DFT (r2SCAN) gives Cr2B (Fddd) an E_form of -0.19 eV atom⁻¹.

DFT (r2SCAN) gives gold substituting for cadmium (Au_Cd) (site 1 of 4) in Cd4Mg3S6Se (No. 8) (1 out of 8) a unit cell dimension a of 13.65 Å, a b lattice parameter of 4.103 Å, a unit cell dimension c of 12.24 Å, an average of the 4 shortest interatomic distances from the doping site of 2.596 Å and a lattice volume change on a per-atom basis of -0.917 %.

DFT-PBEsol predicts that a neutral silicon vacancy defect (Vac_Si) (next to 4 Ge) in SnGe6Si (No. 8) (48-atom supercell, elemental reference states) (remark: doubtful: it relaxed to a cell whose proportions differ from the given one's by over 8%) has a ΔEf of 1.98 eV.

DFT (r2SCAN) predicts that GaCoRhFe (No. 216) has a volume per atom of 12.6 A^3/atom.

DFT-PBEsol gives Rh2Co3Cr2V (No. 12) a magnetization M of 0.12 μB per atom.

DFT-PBEsol predicts that Au4Ti3(100) (No. 139) (film thickness 5.0 Å) (remark: doubtful: the cell isn't fully relaxed) has a DOS near EF (about ±0.2 eV) of 1.135 states/eV per atom, a spin polarization near the Fermi level of -1.15 % and a largest on-site spin moment of 0.472 μ_B.

mBEEF gives a neutral nitrogen vacancy defect (Vac_N) (site 4 of 7) in Al4Ga2InN7 (No. 160) (calculated in a cell of 42 atoms) a net spin magnetic moment per cell of 1 μ_B and a largest on-site spin moment of 0.118 μ_B.

TASK gives a sheet of TlLiCl4 (No. 12) (3-layer slab) an E_vac − E_VBM of 8.66 eV.

DFT (r2SCAN) predicts that SnCdRb2Te4 (No. 121) has an E_form of -0.81 eV atom⁻¹.

r2SCAN+rVV10 gives Cl substituting for S (site 1 of 5) in Sn3Pt2S10 (C2/m) (1 in 30) a ΔE_sub of 0.12 eV.

MN15-L predicts that theta-Al2Cu (I4/mcm) has a DOS near EF (about ±0.4 eV) of 0.327 states/eV per atom.

r2SCAN+D3(BJ)-ATM gives Pd5Rh(010) (No. 65) (film thickness 11.6 Å) a surface energy per unit area of 1.97 J m-2.

hybrid DFT (HSE06) gives Zn6Cu5Pd(010) (No. 65) (film thickness 17.2 Å) a theoretical electronic band gap of 0.00 eV.

hybrid DFT (HSE06) predicts that hafnium substituting for gadolinium (Hf_Gd) in InCu4Gd (No. 216) (1 out of 4) has a theoretical HOMO-LUMO energy gap ΔEHL of 0.000 eV.

hybrid DFT (HSE06) gives Pd2BaGe(11-20) (No. 194) (film thickness 4.4 Å) (remark: doubtful) a theoretical direct band gap of 0.373 eV.

DFT (r2SCAN) predicts that CdAg2GeTe4 (No. 82) has a hole conductivity effective mass (directional harmonic mean) of 0.124 m_0.

HISS predicts that zinc substituting for aluminum (Zn_Al) in Al2Ni5Ge (No. 12) (1 out of 8) has a DOS near EF (about ±0.4 eV) of 0.318 states/eV per atom.

DFT (LDA) gives Sn substituting for As (site 3 of 3) in Ga2Al4P3As3 (Pm) (1 in 6) (remark: doubtful) a net spin magnetic moment per cell of 0.373 μ_B and a largest on-site spin moment of 0.059 μ_B.

DFT (r2SCAN) predicts that a neutral W-on-Ge antisite in WCoGe2Si2 (P4/mmm) (24-atom cell) has a DOS near EF (about ±0.4 eV) of 0.321 states/eV per atom.

DFT-PBEsol predicts that Nb4AuSiC2 (P-6m2) has a K0 of 216 GPa.

DFT-PBEsol gives Y3LaO6 (No. 8) a vt (polycrystal) of 2.718 km s⁻¹ and a Debye characteristic temperature from elastic data of 378.3 K.

mBEEF gives GaLa2Te(001) (No. 63) (film thickness 4.4 Å) (remark: doubtful: it includes the strain energy of another functional's geometry) a surface energy per unit area of 0.70 J m-2.

DFT (LDA) gives SnKFI2 (No. 11) (remark: doubtful: it includes the strain energy of another functional's geometry) an E_form of -1.82 eV atom⁻¹.

hybrid DFT (HSE06) gives CrZr2N3(010) (No. 71) (film thickness 9.0 Å) a DOS near EF (about ±0.2 eV) of 0.203 states/eV per atom and a largest on-site spin moment of 3.237 μ_B.

DD-RSH-CAM predicts that In7Te10 (R32) has a theoretical maximum gap around the Fermi energy of 1.787 eV and a theoretical HOMO-LUMO energy gap ΔEHL of 1.787 eV.

DFT (r2SCAN) gives Sr3BaN2FBr (No. 10) a volume per atom of 22.8 A^3/atom.

DFT (r2SCAN) predicts that Rh3Mn2Sb(10-10) (No. 164) (film thickness 3.8 Å) (remark: doubtful: it includes the strain energy of another functional's geometry) has a surface energy per unit area of 1.88 J m-2.

DFT (r2SCAN) predicts that manganese substituting for ruthenium (Mn_Ru) in IrRuLaB2 (No. 119) (11.1% Mn doping) has a DOS near EF (about ±0.4 eV) of 0.379 states/eV per atom.

r2SCAN+D3(BJ) predicts that a sheet of W2S3Se (No. 7) (1-layer slab) (remark: doubtful) has a conduction band minimum below the vacuum level of 3.65 eV.

TM predicts that bismuth substituting for molybdenum (Bi_Mo) (site 3 of 3) in CrMo7N8 (No. 156) (1 out of 14) has a DOS near EF (about ±0.4 eV) of 0.434 states/eV per atom, a spin polarization near the Fermi level of -9.77 %, a net spin magnetic moment per cell of 2.818 μ_B and a largest on-site spin moment of 1.749 μ_B.

BEEF-vdW predicts that hafnium substituting for niobium (Hf_Nb) in NbTa5C6 (No. 164) (1 out of 4) (remark: doubtful: it includes the strain energy of another functional's geometry) has a ΔE_sub of -0.95 eV.

hybrid DFT (HSE06) gives In4PdCe (No. 63) a theoretical electronic band gap of 0.00 eV.